compound & space group & theory & result \\
\hline
HgGaSBr & P3m1, #156 & r2SCAN+rVV10 & first-neighbor distance r(Ga–Br) 2.27 angstrom; first-neighbor distance r(Ga–S) 2.33 angstrom; first-neighbor distance r(Hg–Br) 3.62 angstrom \\
ZrAu2Zn8 & Immm & r²SCAN & L* (CIELAB colour) 83; CIE a* -1; CIELAB b* (+ yellow, − blue) 0.00; C*_ab 1 \\